First-principles data

According to r2SCAN+rVV10, NiSi2 (nickel disilicide) (space group Fm-3m) has a work of adhesion to Al(111) by r2SCAN+rVV10 of 1.94 J/m², an energy of the interface with Al(111) by r2SCAN+rVV10 of 0.51 J/m² and a wetting ratio with Al(111) by r2SCAN+rVV10 of 0.89.

According to r2SCAN+rVV10, boron carbide (010) covered by potassium chloride (100) has a shortest distance across of 1.91 Å.

At the r2SCAN level, amorphous AlN on 4H-SiC (remark: a learned potential made the glass) shows an insulator density of 2.82 g/cm³ and an insulator's optical permittivity of 4.18.

At the r2SCAN+rVV10 with HSE06 band edges level, a film of hexagonal boron nitride (0001) on zinc chloride (010) shows a valence offset (film less substrate) of 2.59 eV and a conduction offset (film less substrate) of 2.54 eV.

At the r2SCAN level, Hf4Os3Zn (space group R-3m) shows a net magnetic moment of 0.0 μB per atom.

At the r2SCAN+rVV10 level, magnesium molybdate (110) covered by Nb2Se(001) (remark: this method failed a lab check: work of separation) shows a work of separation of 0.692 J/m².

At the HSE06 with r2SCAN's spin-orbit shift level, 1L-palladium disulfide/1L-molybdenum ditelluride shows a calculated lower sheet's gap of 1.37 eV and a calculated upper sheet's gap of 2.21 eV.

At the r2SCAN+rVV10 level, γ-elemental nitrogen shows a formation energy of 0.0 eV per atom.

At the r2SCAN level, Co2FeAl (space group Fm-3m) shows a calculated band gap of 0.0 eV.

According to r2SCAN+rVV10 with HSE06 band edges, a film of tin diselenide (0001) on molybdenum diselenide (0001) has a valence offset (film less substrate) of -0.862 eV and a conduction offset (film less substrate) of -0.995 eV.

At the r2SCAN+rVV10 with HSE06 band edges level, a platinum(111)/tungsten disulfide (0001) stack (remark: this method failed a lab check: a barrier's change between two metals on one substrate) shows an electron barrier of 0.945 eV and a hole barrier of 0.559 eV.

According to r2SCAN+rVV10, R-3m NiCl2(0001) on P63/mmc MoSe2(0001) has a work of separation of 0.312 J/m², a shortest distance across of 3.80 Å and an interface dipole of -0.0678 eV.

According to r2SCAN+rVV10, tin dioxide (100) covered by hexagonal cobalt(10-11) has a shortest distance across of 1.87 Å and an interface dipole of -1.45 eV.

At the r2SCAN+rVV10 with HSE06 band edges level, a trititanium aluminide (0001)/boron subphosphide (0001) stack (remark: this method failed a lab check: a barrier's change between two metals on one substrate) shows an electron barrier of 0.926 eV and a hole barrier of 2.28 eV.

At the r2SCAN+rVV10 level, potassium trisulfide (110) covered by tin disulfide (0001) shows a work of separation of 0.272 J/m², a shortest distance across of 3.17 Å and an interface dipole of 1.37 eV.

At the r2SCAN+rVV10 with HSE06 band edges level, a film of t-HfO2(100) on hexagonal gallium nitride (11-20) shows a valence offset (film less substrate) of -1.89 eV and a conduction offset (film less substrate) of 1.22 eV. As measured, the interface of GaN with HfO2 has a valence band offset of 0.3 eV (in size) and a conduction band offset of 1.7 eV (HfO2's edge is the higher, ALD HfO2, XPS).